First-principles data

| Compound | Space group | Theory | Remark | Formation energy per atom [eV per atom] |
|---|---|---|---|---|
| β-AuTi3 | Pm-3n, no. 223 | DFT (PBEsol) | - | -0.41 |
| NaLiCd2I6 | Cm | r²SCAN+D3(BJ) | - | -1.19 |
| Hf2TiTe6 (hafnium titanium telluride) | C2/m, no. 12 | optB88-vdW | doubtful: it includes the strain energy of another functional's geometry | -0.79 |
| ordered Mg0.6Zn0.4Se | I-4m2, no. 119 | PBEsol+D3 | - | -0.96 |